DFT results

| Compound | Symmetry | Functional | Lowest zone-center optical phonon frequency (negative if imaginary) [1/cm] |
|---|---|---|---|
| ordered In0.5Ga0.5S | P21/m, no. 11 | PBEsol | 36.21 |